Computed values

Calculations on substitutional boron adjacent to substitutional silicon in cubic diamond (carbon) (charge 0, spin 1/2, about C3v symmetry, nucleus: C with 3 C at 1.52 to 1.53 Å and 1 Si at 1.73 Å, 2.9 Å from the atom with the most spin, mean of 3 alike) with HSE06 yield an isotropic ¹³C hyperfine coupling constant of 6.19 MHz, a ¹³C anisotropic hyperfine parameter b (A∥ = a + 2b) of 3.44 MHz, a spin-up minus spin-down electron count in the atom's Voronoi cell of 0.022 electrons, a local s-channel spin population (PAW-sphere projection) of 0.001 electrons and a p contribution to the site's PAW-sphere spin magnetisation of 0.014 electrons.

Calculations on Be on Si's site in 4H-SiC (P63mc) (4H polytype, charge 0, spin 1, on the hexagonal site of Si, about Cs symmetry, nucleus: C with 4 Si at 1.89 to 1.91 Å, 3.01 Å from the atom with the most spin, mean of 2 alike) with DD-PBE0 on HSE06 geometries yield an isotropic ¹³C hyperfine coupling constant of 4.05 MHz, a ¹³C anisotropic hyperfine parameter b (A∥ = a + 2b) of 3.46 MHz and a spin-up minus spin-down electron count in the atom's Voronoi cell of 0.063 electrons.